DFT results

r²SCAN gives Zn$_5$Mn$_2$MgBa$_2$Ge$_2$As$_2$ (I4/mmm) a density of 5.84 g/cm³, an energy above competing phases of 69 meV/atom, a cohesive energy of 2.87 eV/atom and a states at Fermi level of 0.12 per eV per atom. r²SCAN predicts that Mn$_3$BaSe$_4$ (P6$_5$22) has an energy of formation of -1.3 eV per atom. r2SCAN+U gives Ga$_2$Ni$_2$O$_5$ (P2$_1$/m) a density of 6.27 g/cm³ and an energy above competing phases of 37 meV/atom. r²SCAN gives Sn$_2$Cs$_2$Se$_3$ (P2$_1$3) a net moment of 0.0 μB per atom. r2SCAN+rVV10 predicts that Hg3P2 (R-3m) has a net moment of 0.0 μB per atom. r²SCAN predicts that BeTaB (P-6m2) (plane: (0 0 1), along: 9 1 0) has an ideal shear strength of 49.2 GPa and a shear strain at the peak stress of 25 %. r²SCAN predicts that RuSrO$_5$ (P2$_1$/c) has a net moment of 0.3 μB per atom. HSE06 gives Er$_2$Cs$_3$Br$_3$Cl$_6$ (P-3m1) (remark: 4f levels left out) a calculated least direct gap of 5.81 eV and a calculated band gap with spin-orbit coupling of 5.55 eV.